Simulation summary

Compound	Case	Method	Remark	Solute-induced increase in specific grain boundary resistance [fΩ m²]	Areal resistance [fΩ m²]	Mean electron reflection probability [%]	Ballistic Landauer conductance per unit area [×10¹⁵ S/m²]
H at the Σ3 (111)[1-10] symmetric tilt grain boundary in bcc Mo	interstitial, 5.82 solute atoms per nm²	PBEsol + Landauer transport	the same calculation in r2SCAN missed its lab check on pure metals' clean boundaries	0.126	0.895	52.8	0.5897